DFT results

* monoclinic HfO2 (P21/c), interstitial Ru, charge +1, spin 1/2, about Ci symmetry, nucleus: Hf with 7 O at 2.03 to 2.28 Å, 4.72 Å from the atom with the most spin, mean of 2 alike: PBEsol on HSE06 geometries (remark: hardly checked against measurements for such a metal; the isotropic part lacks core polarization) A_iso(¹⁷⁷Hf) 11.4 MHz, axial part (A∥ − A_iso)/2 of the ¹⁷⁷Hf hyperfine tensor 1.16 MHz
* amorphous InGaZnO4 of low density (5.53 g/cm³), O atom (bonded to 1 In, 1 Ga and 1 Zn; 2.76 Å from the defect) at an O vacancy holding one H (charge -1; as H on metal; the missing O was bonded to 3 In and 1 Ga; nearest metals Ga at 1.9 Å, In at 2.6 Å, In at 2.7 Å, In at 3.1 Å and Ga at 3.2 Å): LAK on r2SCAN geometries (remark: such values missed their lab check; a learned potential made the glass; metals trap two of the electrons, and in HSE06 such forms are almost never as stable as charge +1; includes a lasting rearrangement of the glass) oxygen-17 quadrupolar coupling C_Q 4.06 MHz